SrNb2O6 in Pmm2, element: Li
functional: r²SCAN
calculated band gap after filling with lithium: 0.00 eV

orthorhombic Co₆F₁₁O in No. 38
functional: r2SCAN+U
calculated band gap after filling with lithium: 2.94 eV

VO(AsO4) in P4/n, element: Li
functional: r2SCAN+U+rVV10
calculated band gap after filling with lithium: 1.63 eV

monoclinic AsCrO₅ in No. 9, element: Li
functional: r²SCAN
calculated band gap after filling with lithium: 0.92 eV

monoclinic F₄V in No. 14, element: Li
functional: r2SCAN+U
calculated band gap after filling with lithium: 1.80 eV

triclinic AlFeNbO₆ in No. 1, element: Li
functional: r2SCAN+U
calculated band gap after filling with lithium: 3.00 eV

scheelite-type CrGdO₄, element: Li
functional: r2SCAN+U
calculated band gap after filling with lithium: 3.08 eV

monoclinic AsCo₂O₆ in No. 12, element: Li
functional: r2SCAN+U
calculated band gap after filling with lithium: 3.45 eV

tetragonal CrErO₄ in No. 88, element: Li
functional: r2SCAN+U
remark: 4f levels left out
calculated band gap after filling with lithium: 3.21 eV

monoclinic AgCo₃NiO₈ in No. 12
functional: r2SCAN+U
calculated band gap after filling with lithium: 0.33 eV

LiTi2O4 in R-3m, element: Li
functional: r2SCAN+U
calculated band gap after filling with lithium: 0.73 eV

alpha-Cu3V2O8 in P-1, element: Li
functional: r²SCAN
calculated band gap after filling with lithium: 0.37 eV

triclinic CuF₈V in No. 2, element: Li
functional: r2SCAN+U
calculated band gap after filling with lithium: 0.95 eV

rhombohedral Li₄Sn in No. 166, element: Li
functional: r²SCAN
calculated band gap after filling with lithium: 0.00 eV

monoclinic Cr₂FeO₇ in No. 5, element: Li
functional: PBE+U
calculated band gap after filling with lithium: 1.05 eV

triclinic Cr₄O₁₁ in No. 1, element: Li
functional: r²SCAN
calculated band gap after filling with lithium: 0.96 eV